DFT results

Si2N2O (Cmc21), C replacing N, site fraction 1/12 by mBJ → M_tot per cell 1 μ_B, largest single-site spin moment (m_max) 0.424 μ_B
Pt4MoNbSi6 (Pm), Zn replacing Pt (site 3 of 4), site fraction 1/8 by PBE (remark: doubtful: it includes the strain energy of another functional's geometry) → energy of substitution 1.51 eV